DFT results

1. bilayer with BiOCl on top of Bi2Te3: r2SCAN+rVV10 interlayer binding energy 11.9 meV/Å², interlayer separation 3.46 Å, interfacial dipole -0.0446 eV
2. La2Au2Ge3 (Cmcm, #63): DFT (r2SCAN) magnetic moment per atom 0.0 μ_B/atom